Computed values

Crystal	Symmetry	System	Method	Remark	Result
alpha-quartz SiO2	P3221	Pt on Si's site, net spin 1 μB at charge -3 and 0 μB at charge -4	DFT-r2SCAN	one charge is never the lowest (negative U); an unsure charge correction; such energies were too low in their lab check	vertical excitation energy from the defect level to the CBM, initial charge state -4 1.56 eV; vertical luminescence energy for valence-band hole capture, initial defect charge -4 5.04 eV
wurtzite GaN	P63mc	Ga on N's site, net spin 2 μB at charge 0 and 1 μB at charge -1	DFT-HSE06	such energies were too low in their lab check	vertical excitation energy from the defect level to the CBM, initial charge state -1 1.11 eV; vertical luminescence energy for valence-band hole capture, initial defect charge -1 2.11 eV; vertical photoionisation energy for hole release from charge state 0 3.17 eV
monoclinic indium gallium zinc oxide	P2/m, #10	N_O, ordered-cation cell, O site, neighbours 3 In + 1 Zn, d_avg = 2.12 Å, M = 1 μB (q = +4), M = 2 μB (q = +3), metastable at q = +3	HISS	it has rearranged away from the named sites; one charge is never the lowest (negative U); an unsure charge correction; such values missed their lab check	vertical excitation energy from the defect level to the CBM, initial charge state +3 2.11 eV; vertical luminescence energy for valence-band hole capture, initial defect charge +3 1.93 eV
m-hafnium(IV) oxide	-	Bᵢ, μ_tot(q = 0) = 1 μB, μ_tot(q = -1) = 0 μB	DFT-HSE06	one charge is never the lowest (negative U); such energies were too low in their lab check	vertical excitation energy from the defect level to the CBM, initial charge state -1 2.52 eV